Pb2Sn3HgS6 (Cm); SevenNet-l3i5 (machine-learned potential); cell volume per atom: 26 Å³/atom
Ca3Sn2PbTe6 (calcium tin lead telluride) (No. 12); SCAN; alloy formation enthalpy from the P4/mmm parent compounds CaSnTe2 and CaPbTe2: 0.580 meV/atom